Calculated properties

Calculations on a neutral tin vacancy (VSn) in UNi4Sn (F-43m) (24-atom supercell) with DFT-PBEsol yield a mean outward relaxation of the nearest neighbours around the defect of -0.086 Å and a maximum atomic displacement in the host lattice of 0.372 Å. Calculations on the (100) surface of HfZrTi2As2 (I4mm) (7.5 Å film) with DFT-r2SCAN yield a work function Φ of 3.78 eV. Calculations on a (10-10) slab of iron tetraboride (FeB4) (P63/mmc) (9.9 Å thin film) with DFT-r2SCAN yield a density of electronic states g(E) within roughly 0.2 eV on either side of the Fermi level of 0.274 states/eV per atom, a DOS spin polarization near E_F of -2.37 % and a maximum site-projected spin moment of 2.292 Bohr magnetons. Calculations on a silicon substitutional on germanium (SiGe) in Sc4Ge2O (I4/mmm) (1 out of 10) with DFT-r2SCAN yield a density of electronic states g(E) within roughly 0.4 eV on either side of the Fermi level of 0.751 states/eV per atom. With DFT-PBEsol, we obtain for a (100) slab of Mo5Ag (P2/m) (10.7 Å thin film) a work function Φ of 3.97 eV. With DFT (LDA), we obtain for LaZn2Al2 (I4/mmm) a density of electronic states g(E) within roughly 0.4 eV on either side of the Fermi level of 0.331 states/eV per atom. Calculations on a (010) film of AgIn5 (about 13 Å thick, with Ga for the outermost In) with DFT-PBEsol yield an average nearest-neighbor distance of 3.037 Å, a distance between the outermost atomic planes of 11.03 Å and a distance from a substituted site to the nearest host atom in the film of 2.946 Å. With rVV10, we obtain for a (010) slab of Sc3NiZn2 (Cmmm) (13.7 Å thin film) a work function Φ of 4.10 eV.